At the r2SCAN+rVV10 level, PrSmSi in #139 shows a density ρ of 6.42 g/cc and a density of states at the Fermi level of 0.652 per eV per atom.
According to HSE06 hybrid DFT, Cs2Zn3SnP4 in #8 has a calculated band gap Eg of 0.8 eV.
At the r2SCAN meta-GGA level, BaCa11(O2)6F12 in #1 shows a bulk modulus of 89 GPa.
At the r2SCAN+rVV10 level, the (11-26) surface of Sb2AsTe in R-3m shows an E_vac − EF of 4.4 eV.